Relaxed structures from a DFT study of interstitial O near the interface of SiO2 on the polar faces of GaN

They can include metastable forms and reference structures, such as a clean host or a free molecule. Learned potentials proposed many of the starting structures, and made any amorphous part.

A periodic cell (Ga158H12N150O147Si66, charge +1, net moment 1 μB), relaxed in HSE06:
533
Lattice="11.0371 11.4701 0 -11.9201 11.4701 0 0.483 -0.349 25.1699" pbc="T T T"
N -9.173 8.86 0.447
N 2.304 8.861 0.447
N -3.019 7.218 0.512
N -3.462 18.686 0.521
N -6.883 11.128 0.617
N 4.592 11.127 0.618
N -2.096 4.196 0.705
N 3.225 5.745 0.723
N 0.12 6.493 0.725
N -6.067 8.024 0.698
N 5.411 8.024 0.699
N -2.537 15.666 0.718
N 2.782 17.214 0.728
N -0.322 17.961 0.733
N -0.768 9.577 0.837
N -5.671 16.362 0.756
N 5.806 16.362 0.751
N -1.21 21.045 0.833
N -1.166 1.201 0.911
N 1.012 3.48 0.853
N -3.757 10.365 0.861
N 7.719 10.365 0.859
N -10.029 11.942 0.854
N 1.449 11.943 0.861
N -1.606 12.672 0.924
N -4.72 13.408 0.914
N 6.754 13.407 0.906
N 0.568 14.95 0.869
N -7.806 14.203 0.973
N 3.666 14.203 0.978
Ga -7.404 9.362 1.221
Ga 4.073 9.36 1.224
Ga -3.465 5.445 1.261
Ga 1.882 7.074 1.267
Ga -1.223 7.748 1.255
Ga -4.279 8.559 1.327
Ga 7.198 8.559 1.33
Ga -10.448 10.101 1.317
Ga 1.03 10.1 1.323
Ga -3.907 16.914 1.273
Ga 1.44 18.546 1.27
Ga -1.666 19.218 1.26
Ga -2.502 2.445 1.436
Ga 2.766 4.006 1.436
Ga -0.354 4.751 1.362
Ga 4.999 6.214 1.375
Ga -5.161 11.597 1.395
Ga 6.315 11.596 1.391
Ga -8.2 12.366 1.356
Ga 3.277 12.364 1.361
Ga 2.321 15.477 1.447
Ga -0.797 16.222 1.376
Ga 4.557 17.684 1.373
Ga 0.564 1.715 1.497
Ga -2.023 10.901 1.502
Ga 9.455 10.902 1.494
Ga 0.123 13.184 1.512
Ga -2.941 13.915 1.45
Ga -6.04 14.668 1.533
Ga 5.437 14.668 1.527
N -1.227 7.786 3.246
N -7.387 9.33 3.223
N 4.09 9.327 3.226
N -0.332 4.733 3.32
N -3.42 5.506 3.253
N -6.493 6.267 3.316
N 4.988 6.265 3.317
N 1.899 7.056 3.252
N -4.288 8.547 3.282
N 7.189 8.545 3.283
N -10.457 10.081 3.281
N 1.022 10.079 3.288
N -8.241 12.372 3.336
N 3.234 12.369 3.343
N -0.773 16.204 3.338
N -3.859 16.974 3.267
N 1.456 18.529 3.256
N -1.67 19.256 3.251
N 0.583 1.688 3.418
N -2.529 2.449 3.389
N 2.768 3.987 3.37
N -2.059 10.856 3.428
N 9.417 10.857 3.418
N -5.166 11.603 3.356
N 6.308 11.6 3.352
N 0.142 13.158 3.436
N -2.965 13.919 3.405
N -6.049 14.671 3.448
N 5.425 14.671 3.442
N 2.323 15.458 3.384
Ga 3.217 5.779 3.944
Ga 0.121 6.531 3.897
Ga -2.972 7.269 3.93
Ga -6.065 8.062 3.915
Ga 5.413 8.058 3.92
Ga -9.13 8.83 3.926
Ga 2.348 8.823 3.93
Ga -0.736 9.548 3.947
Ga 2.775 17.254 3.945
Ga -0.322 18.005 3.904
Ga -3.415 18.74 3.936
Ga -1.178 21.024 3.941
Ga -1.19 1.182 4.016
Ga 1.001 3.484 3.991
Ga -2.104 4.251 3.955
Ga -5.162 5.007 3.972
Ga -3.842 10.325 3.97
Ga 7.635 10.324 3.965
Ga -6.934 11.091 3.958
Ga 4.543 11.087 3.961
Ga -10.009 11.859 3.958
Ga 1.469 11.854 3.97
Ga -1.632 12.648 4.032
Ga -4.726 13.382 4.017
Ga 6.749 13.38 4.005
Ga -7.835 14.16 4.001
Ga 3.643 14.157 4.001
Ga 0.556 14.953 4.008
Ga -2.545 15.72 3.976
Ga -5.603 16.477 3.982
N 1.001 3.468 5.923
N -2.107 4.251 5.907
N -5.173 5.007 5.922
N 3.233 5.766 5.891
N 0.129 6.524 5.872
N -2.972 7.28 5.894
N -6.053 8.059 5.889
N 5.426 8.054 5.895
N -9.126 8.839 5.89
N 2.352 8.829 5.895
N -0.73 9.558 5.904
N -3.84 10.328 5.929
N 7.635 10.328 5.922
N -6.93 11.098 5.924
N 4.543 11.094 5.929
N -10.022 11.86 5.913
N 1.453 11.853 5.931
N 6.732 13.391 5.943
N -2.542 15.718 5.936
N -5.61 16.478 5.932
N 2.788 17.244 5.896
N -0.314 18.002 5.885
N -3.415 18.751 5.901
N -1.171 21.039 5.896
N -1.191 1.172 5.964
N -1.63 12.635 5.986
N -4.733 13.394 5.957
N -7.835 14.17 5.953
N 3.637 14.165 5.957
N 0.556 14.937 5.952
Ga 2.754 3.998 6.547
Ga -0.329 4.734 6.519
Ga 1.908 7.036 6.494
Ga -1.207 7.788 6.526
Ga -2.062 10.818 6.547
Ga 9.413 10.83 6.531
Ga -8.267 12.371 6.546
Ga 8.499 13.929 6.524
Ga 5.421 14.692 6.545
Ga 2.321 15.474 6.537
Ga -0.77 16.218 6.535
Ga 1.466 18.524 6.494
Ga -1.654 19.277 6.525
Ga 0.597 1.679 6.554
Ga -3.423 5.513 6.579
Ga -6.487 6.281 6.552
Ga 4.986 6.275 6.564
Ga -4.289 8.549 6.554
Ga 7.187 8.553 6.56
Ga -7.364 9.32 6.564
Ga 4.114 9.312 6.566
Ga 1.017 10.077 6.571
Ga -5.162 11.607 6.561
Ga 6.314 11.603 6.558
Ga 3.21 12.364 6.556
Ga 0.153 13.137 6.568
Ga -2.97 13.923 6.557
Ga -6.056 14.692 6.554
Ga -3.864 16.986 6.594
Ga 0.575 21.563 6.563
N 1.93 7.033 8.423
N 1.489 18.533 8.426
N 0.609 1.671 8.513
N 2.724 4.007 8.489
N -0.337 4.709 8.463
N -3.447 5.507 8.547
N -6.48 6.279 8.518
N 4.995 6.27 8.53
N -1.216 7.785 8.483
N -4.28 8.55 8.52
N 7.197 8.561 8.527
N -7.348 9.322 8.545
N 4.129 9.313 8.545
N -10.461 10.103 8.543
N -2.042 10.8 8.503
N 9.428 10.824 8.482
N -5.151 11.615 8.519
N 6.32 11.611 8.517
N -8.275 12.377 8.499
N 3.197 12.372 8.518
N -2.971 13.917 8.496
N 8.477 13.929 8.452
N -6.061 14.699 8.504
N 5.402 14.701 8.499
N 2.294 15.491 8.492
N -0.762 16.205 8.506
N -1.665 19.29 8.478
N 1.018 10.081 8.553
N 0.173 13.13 8.552
N -3.876 16.98 8.564
Ga 0.161 6.509 8.989
Ga 9.828 12.654 8.997
Ga 3.617 14.196 9.049
Ga -0.284 18.037 8.991
Ga -2.104 4.221 9.113
Ga 2.34 8.777 9.121
Ga -3.817 10.332 9.139
Ga -6.93 11.144 9.111
Ga 4.548 11.13 9.115
Ga -1.639 12.619 9.053
Ga -4.744 13.419 9.134
Ga 6.727 13.418 9.111
Ga -7.861 14.2 9.052
Ga 0.559 14.926 9.094
Ga -2.54 15.693 9.138
Ga 2.784 17.269 9.135
Ga 1.894 20.285 9.134
Ga 0.981 3.46 9.172
Ga 3.221 5.764 9.166
Ga -2.968 7.279 9.184
Ga -6.015 8.033 9.185
Ga 5.465 8.022 9.194
Ga -0.729 9.522 9.193
Ga 7.673 10.346 9.151
Ga 1.471 11.843 9.24
Ga -10.01 11.876 9.217
Ga -5.651 16.456 9.235
Ga 5.826 16.458 9.224
Ga -3.409 18.764 9.187
Ga -1.176 21.041 9.184
N 0.225 6.502 10.855
N -1.679 12.566 10.935
N 9.791 12.681 10.873
N -7.914 14.231 10.934
N 3.53 14.232 10.943
N -0.241 18.147 10.858
N -2.126 4.209 11.052
N 3.24 5.744 11.09
N 2.402 8.741 11.068
N -9.101 8.836 11.087
N -3.794 10.334 11.088
N 7.738 10.378 11.101
N -6.942 11.169 11.091
N 4.531 11.15 11.099
N -4.763 13.432 11.085
N 6.683 13.424 11.062
N -2.54 15.687 11.086
N 2.811 17.311 11.059
N 0.903 3.429 11.197
N -2.979 7.264 11.165
N 5.488 8.047 11.216
N -5.998 8.067 11.212
N -0.691 9.447 11.238
N 0.411 15.184 11.227
N 5.765 16.428 11.248
N -3.415 18.759 11.168
N -1.136 21.032 11.226
N 1.523 11.775 11.3
N -9.986 11.896 11.281
N -5.697 16.428 11.251
Ga 4.138 9.334 11.453
Ga -7.345 9.368 11.456
Ga -0.375 4.829 11.592
Ga 8.48 13.895 11.648
Ga -0.915 16.557 11.613
Ga 0.433 1.585 11.691
Ga -1.136 7.558 11.662
Ga -2.033 10.787 11.654
Ga 9.522 10.952 11.661
Ga -5.128 11.639 11.696
Ga 6.357 11.628 11.684
Ga -8.169 12.53 11.729
Ga -2.955 13.871 11.678
Ga -6.187 14.588 11.718
Ga 5.304 14.581 11.714
Ga -1.608 19.201 11.662
Ga 2.726 3.985 11.777
Ga -3.458 5.444 11.757
Ga 1.902 6.953 11.77
Ga 3.311 12.508 11.754
Ga 2.516 15.604 11.819
Ga -3.913 16.938 11.771
Ga 1.454 18.527 11.774
Ga -4.224 8.6 11.881
Ga 7.258 8.634 11.874
Ga 1.127 9.905 11.902
Ga -10.386 10.069 11.917
Ga -0.075 12.56 11.941
Ga 4.913 6.265 11.959
Ga 4.509 17.789 11.954
O 0.177 14.381 12.264
O -0.864 6.037 13.043
O -1.32 17.639 13.09
O 10.512 11.83 13.165
O -7.041 13.517 13.196
O 4.417 13.53 13.192
H 2.73 3.912 13.306
H 1.671 6.919 13.283
O -1.075 11.582 13.262
H 2.279 15.487 13.308
H 1.263 18.343 13.279
O -5.3 11.274 13.425
O 6.194 11.329 13.425
O -2.988 13.394 13.422
O 8.491 13.474 13.409
O -3.302 5.3 13.545
O -3.73 16.793 13.555
O -4.065 8.945 13.667
O 7.39 8.964 13.662
O 1.474 9.74 13.661
O 0.984 21.196 13.657
O 4.78 6.386 13.781
O 4.319 17.848 13.772
Si -1.886 5.575 14.238
Si 9.374 12.416 14.237
Si -2.164 12.342 14.302
Si -2.328 17.082 14.264
Si -4.46 10.333 14.414
Si 7.064 10.38 14.385
O 8.492 11.136 14.715
O -3.077 11.124 14.844
Si -6.98 13.877 14.806
Si 4.493 13.893 14.806
O 3.132 8.045 14.942
Si -9.144 9.475 14.949
O -5.882 15.088 14.888
O 5.6 15.092 14.877
O -1.772 15.731 14.931
O 2.692 19.539 14.916
O -1.343 4.252 14.96
Si 2.37 9.466 14.96
O -8.001 10.637 14.97
O 3.536 10.607 14.971
Si 3.92 6.647 15.125
Si 3.464 18.136 15.118
O 2.815 5.453 15.305
O -1.877 6.821 15.268
O -8.432 14.356 15.325
O 3.037 14.389 15.296
O 2.352 16.946 15.306
O -2.32 18.295 15.324
O -1.336 13.139 15.431
O -0.912 1.686 15.455
O 0.966 3.493 15.686
O -5.46 10.184 15.688
O 6.1 10.258 15.692
O -6.515 12.638 15.718
O 4.942 12.659 15.726
O 0.523 14.962 15.687
Si -0.601 3.205 15.936
Si 2.48 4.001 15.929
Si -1.045 14.67 15.91
Si 2.029 15.489 15.93
O -4.12 5.819 16.024
Si -6.797 11.058 15.976
Si 4.724 11.068 15.978
O -4.564 17.28 16.046
Si -5.165 15.758 16.181
Si 6.322 15.767 16.169
O 1.498 9.566 16.299
O 1.039 21.007 16.301
Si -2.976 6.924 16.438
O 4.775 6.744 16.539
O -6.712 6.759 16.526
Si -3.435 18.393 16.476
O -3.313 8.497 16.663
O 8.142 8.496 16.692
O -4.037 14.737 16.705
O 7.444 14.747 16.708
O -1.009 9.854 16.856
O -1.462 21.308 16.865
O -6.313 15.882 17.318
O 5.166 15.897 17.298
O -1.597 14.799 17.443
O -1.149 3.34 17.469
O 2.615 4.1 17.511
Si -2.485 9.629 17.494
Si 0.463 9.579 17.511
Si 8.985 9.627 17.509
O -7.276 10.799 17.493
O 4.241 10.795 17.492
O 2.178 15.577 17.509
Si 0.01 21.036 17.517
O -3.408 10.94 17.687
O 8.082 10.954 17.694
Si 4.813 17.388 17.849
Si 5.252 5.903 17.866
O -2.379 6.443 17.859
O -2.83 17.915 17.892
Si -3.116 14.645 18.044
Si -2.676 3.186 18.05
O 0.509 8.155 18.299
O 0.058 19.615 18.311
O -10.612 10.774 18.531
O 0.875 10.785 18.527
O -4.89 6.412 18.675
O 6.583 6.392 18.701
O -3.358 13.26 18.816
O 8.117 13.273 18.826
Si 2.725 4.845 18.92
O 4.043 5.794 18.923
Si 2.293 16.32 18.92
O 3.608 17.274 18.912
O -2.118 9.186 19.012
O 9.35 9.182 19.026
Si -7.064 11.276 19.026
Si 4.426 11.276 19.027
Si -3.934 11.764 18.995
Si 7.553 11.773 19.004
O -3.141 4.345 19.091
Si -3.359 5.953 19.057
O -5.522 11.726 19.149
O -3.575 15.799 19.094
Si -3.805 17.406 19.083
O 1.438 5.785 19.195
O 5.965 11.731 19.165
O 1.002 17.25 19.203
O -7.947 12.611 19.286
O 3.536 12.609 19.278
Si 0.974 7.284 19.588
Si 0.531 18.747 19.598
O 2.45 15.104 19.948
O 2.871 3.632 19.955
O -7.47 10.029 20.003
O 4.008 10.031 20.002
Si -10.747 11.306 20.063
Si 0.733 11.314 20.059
O 2.255 8.023 20.234
O 1.812 19.489 20.238
O 1.632 1.371 20.289
O -3.347 11.065 20.339
O 8.138 11.072 20.349
O 1.196 12.848 20.286
Si -8.814 13.549 20.292
Si 2.674 13.549 20.287
O -2.892 6.61 20.445
Si -2.064 10.094 20.359
Si 9.413 10.089 20.372
O -0.802 11.091 20.485
O 10.679 11.079 20.499
O -3.336 18.057 20.474
O -0.263 7.126 20.642
O -0.706 18.586 20.653
Si -8.624 9.35 20.934
Si 2.853 9.354 20.932
O -9.817 10.431 21.043
O 1.658 10.435 21.041
Si -1.725 7.355 21.288
Si -2.167 18.815 21.302
O -2.017 8.939 21.471
O -2.464 20.399 21.48
O 3.508 13.649 21.663
O -7.974 13.653 21.665
O -6.566 11.519 22.347
O 4.905 11.515 22.352
O -8.242 8.912 22.457
O 3.234 8.917 22.456
O -1.838 6.756 22.813
Si -7.094 12.954 22.806
Si 4.384 12.953 22.808
O -2.271 18.223 22.83
O -5.758 8.968 23.427
O 5.724 8.966 23.425
O 4.935 4.503 23.504
O -0.419 4.609 23.55
O 1.129 7.653 23.53
O 4.49 15.969 23.506
O 0.689 19.117 23.533
O -1.685 2.241 23.622
O -3.112 4.419 23.647
O 2.338 5.048 23.571
O -5.888 13.726 23.574
O -2.133 13.708 23.638
O 5.591 13.724 23.573
O -0.858 16.071 23.56
O 1.894 16.515 23.577
O 1.123 1.179 23.745
O -4.507 6.573 23.663
O 6.972 6.569 23.668
O -3.551 15.892 23.657
O 4.272 6.927 23.82
O -3.164 8.643 23.843
O 8.313 8.638 23.849
Si 2.301 8.701 23.783
Ga -5.872 10.71 23.787
Ga 5.603 10.706 23.789
O 9.907 10.653 23.846
O -4.129 11.229 23.83
O 7.346 11.226 23.828
O 0.68 12.656 23.756
O 3.83 18.394 23.823
Si 1.861 20.166 23.784
Ga 0.774 5.902 23.932
Si -2.954 7.058 23.941
O -9.808 10.2 23.881
O 1.671 10.206 23.883
O -1.567 10.656 23.852
Ga 0.331 17.368 23.939
Si -1.682 3.778 24.05
O -8.22 12.513 23.956
O 3.256 12.519 23.96
Ga -5.314 15.483 23.969
Ga 6.164 15.481 23.964
Si -3.395 18.523 23.951
Ga -0.623 0.895 24.104
Si 3.784 5.395 24.096
Si -5.743 7.566 24.099
Si 5.736 7.566 24.099
Ga -1.064 12.367 24.116
Si -2.124 15.246 24.062
Si 3.341 16.862 24.1
Si -3.032 10.173 24.263
Si 8.443 10.17 24.261
Si -9.6 11.749 24.265
Si 1.878 11.754 24.272
H 1.506 3.077 25.002
H -0.341 9.353 24.992
H 1.059 14.545 25.017
H -0.784 20.815 24.988
H -4.261 13.025 25.06
H 7.207 13.022 25.052
H -7.239 13.87 25.129
H 4.224 13.87 25.134
